Task: estimate the r2SCAN+rVV10 result for BiGeC2NH8S4 (P21).
Answer: ΔHf -0.31 eV/atom

Task: estimate the AMSET without the carriers' screening of phonons (r2SCAN's bands fitted to HSE06's, with spin-orbit coupling) result for La3Au3BiSb3 (C2).
Answer: fraction of hole scattering due to polar phonons in the pure crystal at 900 K 95 %, ratio of the maximum p-type power factor along the best axis to the worst-axis power factor at the same carrier concentration (AMSET, 900 K) 1.0, p-type PF_max (AMSET, best axis, 900 K) 32.7 μW/(cm K²), hole conductivity σp from AMSET (10¹⁹ holes/cm³, 900 K) 36 S/cm and hole mobility at p = 10¹⁹ cm⁻³ and 900 K (AMSET) 17 cm² V⁻¹ s⁻¹

Task: estimate the G0W0@r2SCAN result for Sc2PS (R-3m).
Answer: G0W0 electron lifetime at 2 eV 3.8 fs, hot-electron inelastic mean free path at 2 eV calculated with G0W0 1.2 nm, hot-electron inelastic mean free path at 5 eV calculated with G0W0 0.6 nm, G0W0 hole lifetime at 2 eV 17.3 fs and hole IMFP at 2 eV (G0W0) 7.1 nm

Q: What does r2SCAN+rVV10 give for PdSeS (P212121)?
A: The ΔHf is -0.32 eV/atom.